With r2SCAN with HSE06 band edges, we obtain for nickel substituting for carbon in 4H-silicon carbide (crystallographic site 2a located at 0, 0, 0.19) a zero phonon line (electron capture at charge +2) of 1.61 eV, a relaxation energy (electron capture at charge +2) of 0.68 eV, a mean phonon energy (electron capture at charge +2) of 46 meV, a classical barrier to nonradiative capture (electron capture at charge +2) of 0.32 eV, an emission peak if radiative (electron capture at charge +2) of 0.94 eV and an emission width at 300 K (electron capture at charge +2) of 0.49 eV.
Calculations on the (110) surface of Cd4TeSe3 (P-43m) (ending in Cd2TeSe over Cd2Se2, from the bulk band edges) with DFT-HSE06 yield an ionization potential of 6.1 eV.
Calculations on the (100) surface of ZnNbO3F (C2/m) (ending in O over Zn, from the bulk band edges) with DFT-r2SCAN yield an ionization potential of 7.4 eV.
With DFT-r2SCAN, we obtain for the trigonal Bi2Mg4O9(10-10) surface (No. 165) (O termination above Mg2O, O, O and Bi2O) a surface energy of 1.4 J/m².